Formula & Space group & System & Theory & Shortest Au–Te separation, defect charge 0 [Å] & off-center displacement of Au (charge state 0) [Å] & Shortest Au–Te separation, defect charge -1 [Å] & off-center displacement of Au (charge state -1) [Å] \\
\hline
Mg3CdTe4 & P-43m & Au on Mg's site, an ordered alloy & r²SCAN+rVV10 & 2.74 & 0.02 & 2.76 & 0.03 \\